1. Ru(dmbd)(CO)3 adsorbed on Ru(0001) precovered with 5.0 O per nm², 1.59 nm² cell, dmbd: 2,3-dimethylbutadiene: RPBE//rev-vdW-DF2 (remark: the same calculation in rev-vdW-DF2 missed its lab check on clean surfaces; a ligand is bound by another atom than usual; an adsorbed state may be short-lived) change in adsorption energy from the clean surface (positive if weaker) 0.69 eV
2. HI adsorbed on Mo(110) precovered with 6.2 Br per nm², 1.12 nm² cell: optB88-vdW//rev-vdW-DF2 (remark: the same calculation in rev-vdW-DF2 missed its lab check on clean surfaces; an adsorbed state may be short-lived) change in adsorption energy from the clean surface (positive if weaker) 0.26 eV